Relaxed structures from a DFT study of the gas-phase oxidative addition Ru(chd)(CO)2 + H2S → RuH(chd)(SH)(CO)2; chd: 1,3-cyclohexadiene

They can include metastable forms and fragments. Learned potentials proposed many of the starting structures.

A free molecule (8 C, 10 H, 2 O, 1 Ru and 1 S atoms, singlet), relaxed in ωB97X-D3(BJ):
22
pbc="F F F"
Ru -1.47 0.01 1.014
C -0.394 -0.713 -1.039
H -1.308 -1.136 -1.464
C 0.735 -1.625 -0.756
H 0.52 -2.677 -0.549
C 1.994 -1.165 -0.8
H 2.834 -1.848 -0.635
C 2.29 0.275 -1.142
H 2.448 0.339 -2.236
H 3.238 0.591 -0.682
C 1.164 1.226 -0.711
H 1.261 2.19 -1.232
H 1.256 1.454 0.362
C -0.211 0.645 -1
H -0.992 1.305 -1.386
C 0.104 -0.354 1.989
O 1.045 -0.584 2.6
C -2.492 0.194 2.561
O -3.121 0.353 3.501
H -1.075 1.485 1.261
S -3.409 -0.086 -0.258
H -4.417 0.122 0.601

The reactants' complex (8 C, 10 H, 2 O, 1 Ru and 1 S atoms, singlet), relaxed in ωB97X-D3(BJ):
22
pbc="F F F"
Ru 0.226 -0.818 -0.443
C 0.755 -0.159 1.546
H 1.392 -0.741 2.217
C -0.647 -0.344 1.497
H -1.138 -1.111 2.104
C -1.329 0.41 0.478
H -2.387 0.16 0.332
C -0.987 1.886 0.305
H -1.397 2.239 -0.654
H -1.487 2.479 1.092
C 0.538 2.094 0.353
H 0.818 2.784 1.169
H 0.896 2.558 -0.58
C 1.254 0.762 0.542
H 2.345 0.819 0.45
C 1.786 -1.85 -0.781
O 2.741 -2.457 -0.975
C 0.097 -0.006 -2.15
O 0.039 0.587 -3.131
S -1.325 -2.631 -0.742
H -1.49 -2.851 -2.057
H -0.701 -3.81 -0.571

A free molecule (8 C, 10 H, 2 O, 1 Ru and 1 S atoms, singlet), relaxed in ωB97X-D3(BJ):
22
pbc="F F F"
Ru 0.322 -0.042 -1.038
C -0.202 1.773 0.007
H 0.016 2.724 -0.481
C -1.398 1.031 -0.313
H -2.114 1.41 -1.045
C -1.481 -0.258 0.258
H -2.286 -0.905 -0.106
C -1.024 -0.521 1.679
H -0.843 -1.598 1.798
H -1.851 -0.253 2.36
C 0.251 0.269 2.017
H 0.085 0.946 2.873
H 1.058 -0.416 2.315
C 0.719 1.108 0.843
H 1.707 1.568 0.951
C -0.336 -1.305 -2.314
O -0.766 -2.068 -3.042
C 2.127 0.139 -1.696
O 3.198 0.265 -2.053
H 0.08 0.947 -2.268
S 1.378 -1.946 0.114
H 1.362 -2.866 -0.86

A free molecule (8 C, 10 H, 2 O, 1 Ru and 1 S atoms, singlet), relaxed in ωB97X-D3(BJ):
22
pbc="F F F"
Ru -0.102 -1.087 -0.374
C 0.689 -0.12 1.446
H 1.178 -0.819 2.128
C -0.764 0.021 1.459
H -1.357 -0.621 2.11
C -1.348 0.804 0.481
H -2.437 0.764 0.376
C -0.648 2.029 -0.077
H -1.034 2.26 -1.081
H -0.946 2.881 0.558
C 0.89 1.89 -0.092
H 1.348 2.67 0.54
H 1.287 2.056 -1.105
C 1.37 0.549 0.433
H 2.436 0.335 0.304
C 1.098 -2.347 -1.072
O 1.84 -3.103 -1.497
C -0.173 -0.114 -1.999
O -0.251 0.409 -3.011
H -1.322 -1.805 -1.108
S -0.414 -2.981 1.131
H -1.34 -3.669 0.452
